Simulation summary

- manganese iron germanide (MnFeGe) (P-62m, hexagonal), neutral germanium monovacancy (next to 6 Fe and 3 Mn), cell size N<sub>atoms</sub> = 27: EV93 electronic density of states near the Fermi level (within about 0.4 eV) 0.729 states/eV per atom, spin polarisation in the vicinity of the Fermi level -33.48 %, total magnetization of the cell 45.66 μB, maximum site-projected spin moment 3.039 μB
- ordered Ba<sub>0.5</sub>Ca<sub>0.5</sub> (100) surface (P4/nmm, tetragonal), thickness t = 14.0 Å: HSE12s vacuum work function 2.52 eV
- lanthanum nickel antimonide (La<sub>4</sub>Ni<sub>3</sub>Sb<sub>8</sub>) (P-4m2, tetragonal): vdW-DF3-opt2 electronic density of states near the Fermi level (within about 0.4 eV) 0.571 states/eV per atom
- Ti<sub>2</sub>Pt intermetallic (I4/mmm, tetragonal), silver on the platinum site, site fraction 1/9: r²SCAN+rVV10 energy of substitution 2.24 eV
- Eu2Ca4Sn5Pb3 (C2): MACE-MPA-0 (machine-learned potential) cell volume per atom 32.3 Å3/atom
- Sc4FeGa3 (P4/mmm): MACE-MPA-0 (machine-learned potential) bulk elastic modulus 86 GPa
- Ge<sub>7</sub>Si<sub>4</sub>C (Cm, monoclinic): r²SCAN+SOC electronic density of states near the Fermi level (within about 0.4 eV) 0.065 states/eV per atom
- ordered Hf<sub>0.25</sub>Zr<sub>0.25</sub>Ti<sub>0.5</sub>S<sub>2</sub> (C2/m, monoclinic): MACE-MPA-0+D3(BJ) (machine-learned potential) lowest optical-branch frequency at the BZ center (negative for an imaginary mode) 50.32 cm-1
- Sc2Ti2Ge2N (I4/mmm): PET-MAD-S 1.6 (machine-learned potential) cell volume per atom 16.5 Å3/atom
- Ag<sub>5</sub>Cu intermetallic (Amm2, orthorhombic), platinum on the copper site, site fraction 1/6: r²SCAN+SOC electronic density of states near the Fermi level (within about 0.4 eV) 0.273 states/eV per atom
- ScIr<sub>2</sub>In intermetallic (P4/mmm, tetragonal), silver on the iridium site, site fraction 1/16: HSE06 energy of substitution 1.55 eV
- MoNiCu intermetallic (P-6m2, hexagonal), (11-20) facet, thickness t = 4.1 Å: HISS vacuum work function 4.83 eV